Computed values

Crystal, Space group, Functional, CsTlO₂–CsGaO₂ mixing energy (R-3m endmembers as reference) [meV per atom]
monoclinic Cs3 Ga1 O6 Tl2, C2/m, rMS-RPBEl, 6.347